Computed values

- the reaction Al(Me-amd)(C2H5)* → Al(C2H5)* + Me-amd* on Al/Cu-terminated η2-CuAl(001) (axes b < c < a), Me-amd: N,N'-dimethylacetamidinate: r2SCAN+rVV10//rev-vdW-DF2 (remark: this method puts whole depositions too far uphill) ΔE_rxn (species adsorbed separately) 0.63 eV
- bare Nb(110) substrate, ordered monolayer of the phosphonic acid C6H7O3P (R-PO(OH)2 → RPO3H* + ½ H2, R = phenyl), 3.72 × 10¹⁴ molecules/cm², 2 per cell: rev-vdW-DF2 (remark: a ring has leant over, and binds through its carbons; a proton has passed between the heads, so the equation gives their average form) mean number of surface anchoring bonds 8.5 per molecule, mean d(O_mol–Nb_surf) 2.29 Å, mean d(C_mol–Nb_surf) 2.44 Å
- fluorinated bixbyite Y₂O₃(111) surface (3.1 bridging F/nm²), surface Y atom (bonded to 5 O, and to O of the adsorbate; 1.4 Å below the adsorbate-free surface's top heavy atom; one of 3 alike) beside reacted HCOOH (split into CHO2 (on Y) and H (on O)), surface coverage 0.52 nm⁻²: r2SCAN on r2SCAN+rVV10 geometries (remark: other products may be lower) Y Bader charge (ground state) 2.23 e, final-state partial charge on Y from Bader analysis, including the charge of the core hole 2.56 e
- amorphous In-Ga-Zn oxide (In:Ga:Zn = 1:2:1), O atom (bonded to 2 In and 1 Ga at 1.83 to 2.18 Å), defect-free, quenched sample 5: r2SCAN (remark: such values missed their lab check; a learned potential made the glass) ¹⁷O quadrupole coupling constant (C_Q) 4.61 MHz, ηQ 0.69
- bare β-Si3N4(10-10), P atom (bonded to 3 H, and to Si of the surface) of intact adsorbed PH3, coverage 0.76 per nm²: r2SCAN ΔSCF on r2SCAN+rVV10 geometries (remark: its lab check passed, but had no case like this) binding energy Eb of the phosphorus 2p3/2 level with respect to the vacuum level of the surface without adsorbates (calibrated to one measured line) 138.96 eV
- one zinc atom incorporated substitutionally on the tantalum sublattice 3.7 Å beneath the epsilon-TaN(10-11) surface terminated by nitrogen: BEEF-vdW on rescaled rev-vdW-DF2 geometries (remark: the same calculation in rev-vdW-DF2 missed its lab check on pure metals) Zn-for-Ta substitution energy vs. solid zinc and tantalum 3.71 eV
- diamond cubic Si [Fd-3m, cubic], defect pair of an antimony substitutional and a sulfur substitutional, charge 0, spin 1/2, about C3v symmetry, nucleus: Si with 4 Si at 2.36 to 2.37 Å, 5.87 Å from the atom with the most spin, mean of 6 alike: r2SCAN on HSE06 geometries (remark: the cell is far too small for this state) net unpaired spin inside the atomic Voronoi polyhedron 0.008 electrons
- monoclinic HfO₂, defect pair of hafnium-site tungsten and hafnium-site lutetium, charge state +1: r2SCAN Bader charge of one O atom 1.2 Å from the defect center -1.22 e, Bader charge of one O atom 1.3 Å from the defect center -1.15 e, Bader charge of one O atom 2.4 Å from the defect center -1.17 e, mean Bader charge on 2 O atoms at 2.6 Å from the defect centre -1.31 e, Bader charge of one O atom 2.7 Å from the defect center -1.35 e, O QTAIM charge (single atom, 3.1 Å from the defect centre, lower-valued of 2 site types there) -1.37 e